When a suspended 0.85 nm diameter [110]-oriented nanowire of CoAl [Pm-3m] (20 atoms per unit cell, composition Al10Co10) is calculated with r2SCAN on rescaled PBEsol geometries, the maximum atomic magnetic moment is 1.66 μ_B, the minimum atomic magnetic moment m_min (negative when opposite to the largest moment) is -1.65 μ_B and the summed site magnetic moments Σm_i per 20-atom cell is 2.04 μ_B.
When (0001) cleavage through a layer of interstitial H in SiC [P63mc] (4H stacking, 1 H per primitive (1×1) surface cell (12.2 per nm²), neutral supercell, separated between atomic planes initially 1.89 Å apart, one half ending in Si and the other in C) is calculated with DFT-r2SCAN (remark: may depend on the slab's thickness; the guests by themselves already part the crystal), the max. atomic magnetic moment (rigid cleavage, fully separated) is 0.28 μ_B.
When a suspended (112)-oriented film, 0.46 nm in thickness, of Al3Ti [I4/mmm] (D022 structure, 2 atomic layers) is calculated with DFT-r2SCAN (remark: magnetic here, unlike the bulk, perhaps spuriously; functionals differ widely on its moments), the maximum atomic magnetic moment is 0.56 μ_B, the minimum atomic magnetic moment m_min (negative when opposite to the largest moment) is -0.56 μ_B and the summed site magnetic moments Σm_i per 8-atom cell is 0.00 μ_B.
When a suspended 0.43 nm diameter [2-1-10]-oriented nanowire of TaN [P-6m2] (4 atoms per unit cell, composition Ta2N2) is calculated with RPBE on rescaled r2SCAN geometries, the maximum atomic magnetic moment is 0.17 μ_B, the minimum atomic magnetic moment m_min (negative when opposite to the largest moment) is -0.10 μ_B and the summed site magnetic moments Σm_i per 4-atom cell is 0.05 μ_B.
When a free-standing 0.49 nm diameter [111] nanowire of Nb [Im-3m] (3 atoms per repeat) is calculated with PBEsol on rescaled r2SCAN geometries (remark: functionals differ widely on its moments), the maximum atomic magnetic moment is 0.00 μ_B.
We ran PBEsol on rescaled r2SCAN geometries on a suspended (10-10)-oriented film, 0.7 nm in thickness, of Ru [P63/mmc] (atomic layers: 6, termination: Ru on both faces, cut 0.78 Å above the adjacent layer, top-face adsorbate: ordered F, 8.7 at./nm²) (remark: functionals differ widely on its moments) and found that its maximum atomic magnetic moment is 0.09 μ_B, its minimum atomic magnetic moment m_min (negative when opposite to the largest moment) is 0.00 μ_B and its summed site magnetic moments Σm_i per 7-atom cell is 0.13 μ_B.
When a suspended 0.83 nm diameter [100]-oriented nanowire of Rh [Fm-3m] (15-atom repeat unit) is calculated with PBEsol on rescaled r2SCAN geometries (remark: functionals differ widely on its moments), the maximum atomic magnetic moment is 0.19 μ_B, the minimum atomic magnetic moment m_min (negative when opposite to the largest moment) is -0.07 μ_B and the summed site magnetic moments Σm_i per 15-atom cell is 1.26 μ_B.
We ran DFT-r2SCAN on a suspended 0.45 nm diameter [100]-oriented nanowire of Al [Fm-3m] (4-atom repeat unit) (remark: magnetic here, unlike the bulk, perhaps spuriously; another spin state competes) and found that its maximum atomic magnetic moment is 0.02 μ_B, its minimum atomic magnetic moment m_min (negative when opposite to the largest moment) is -0.02 μ_B and its summed site magnetic moments Σm_i per 4-atom cell is 0.00 μ_B.
When a suspended (110)-oriented film, 0.84 nm in thickness, of RuAl [Pm-3m] (4-layer slab) is calculated with DFT-r2SCAN (remark: magnetic here, unlike the bulk, perhaps spuriously; functionals differ widely on its moments), the maximum atomic magnetic moment is 0.35 μ_B, the minimum atomic magnetic moment m_min (negative when opposite to the largest moment) is -0.01 μ_B and the summed site magnetic moments Σm_i per 8-atom cell is 0.84 μ_B.
When a suspended 0.92 nm diameter [10-10]-oriented nanowire of MoP [P-6m2] (26 atoms per unit cell, composition Mo13P13) is calculated with DFT-r2SCAN (remark: magnetic here, unlike the bulk, perhaps spuriously; functionals differ widely on its moments), the maximum atomic magnetic moment is 0.96 μ_B, the minimum atomic magnetic moment m_min (negative when opposite to the largest moment) is -0.96 μ_B and the summed site magnetic moments Σm_i per 26-atom cell is 0.00 μ_B.
When (0001) cleavage through a layer of interstitial H in Co [P63/mmc] (9.56 H atoms/nm² (1 per 2 primitive surface cells), charge-neutral supercell, cleaved between atomic layers 1.98 Å apart) is calculated with DFT-PBEsol, the max. atomic magnetic moment (rigid opening displacement δ = 2.2 Å) is 1.76 μ_B and the max. atomic magnetic moment (rigid cleavage, fully separated) is 1.76 μ_B.
We ran RPBE on rescaled r2SCAN geometries on a free-standing 0.5 nm thick (100) film of NbP [I41md] (3 atomic layers) (remark: functionals differ widely on its moments) and found that its maximum atomic magnetic moment is 0.35 μ_B, its minimum atomic magnetic moment m_min (negative when opposite to the largest moment) is -0.04 μ_B and its summed site magnetic moments Σm_i per 12-atom cell is 0.65 μ_B.
When a free-standing 1.24 nm thick (111) film of Cu [Fm-3m] (6 atomic layers, with 9 N atoms/nm² adsorbed in an ordered layer on the top face) is calculated with PBEsol on rescaled r2SCAN geometries, the maximum atomic magnetic moment is 0.00 μ_B.
We ran PBEsol on rescaled r2SCAN geometries on a suspended 0.82 nm diameter [110]-oriented nanowire of Ir [Fm-3m] (10-atom repeat unit) (remark: functionals differ widely on its moments) and found that its maximum atomic magnetic moment is 0.00 μ_B.
When a free-standing 1.77 nm thick (001) film of NbAs [I41md] (12 atomic layers, unlike faces with the top one Nb-terminated, with 8.3 H atoms/nm² adsorbed in an ordered layer on the top face) is calculated with RPBE on rescaled r2SCAN geometries (remark: functionals differ widely on its moments), the maximum atomic magnetic moment is 0.00 μ_B.
We ran PBEsol on rescaled r2SCAN geometries on a suspended 1.16 nm diameter [10-10]-oriented nanowire of Os [P63/mmc] (36-atom repeat unit) (remark: functionals differ widely on its moments) and found that its maximum atomic magnetic moment is 0.00 μ_B.